First-principles data

crystal	symmetry	theory	remark	excess enthalpy over a mechanical mixture of F-43m LaPd4Hg and F-43m LaRh4Hg [meV atom⁻¹]
HgRhPd3La	R3m	PBEsol+SOC	doubtful: it includes the strain energy of another functional's geometry	26.88
LaPd2Rh2Hg	Imm2	PBEsol+SOC	doubtful: it includes the strain energy of another functional's geometry	35.12